DFT results

SrCoIn2 intermetallic (space group Cmcm, no. 63); GGA-PBEsol; bulk modulus B0 53 GPa
tantalum vanadium germanide TaV2Ge6 (space group C222, no. 21), keeping the TaNb2Ge6 lattice; vdW-DF3-opt1; density of states within about 0.2 eV of the Fermi energy 0.550 states/eV per atom
KSrPdAg intermetallic (space group Amm2, no. 38); SevenNet-l3i5 (machine-learned potential); bulk modulus B0 24 GPa
NaLi5 (space group P-62m); DFT-LDA; mean atomic volume 22 A^3/atom